Computed values

| formula | space group | system | method | net unpaired spin on all hafnium atoms combined [electrons] | net unpaired spin on all lanthanum atoms combined [electrons] | net unpaired spin on all oxygen atoms combined [electrons] | net unpaired spin on all tungsten atoms combined [electrons] |
|---|---|---|---|---|---|---|---|
| monoclinic hafnium dioxide | P2$_{1}$/c, #14 | W$_{\mathrm{Hf}}$-La$_{\mathrm{Hf}}$ pair, spin-3/2 center with charge -2 and roughly C1 symmetry | hybrid DFT (HSE06) | 0.10 | 0.01 | 0.65 | 2.24 |